When Ta solute at the Σ9 (114)[1-10] STGB in fcc Ir (0.8 solute atoms per nm²) is calculated with RPBE (remark: the same calculation in r2SCAN missed its lab check; a lower structure may exist), the segregation energy from its most stable site in bulk Ir (negative if bound) (most stable site) is -0.56 eV.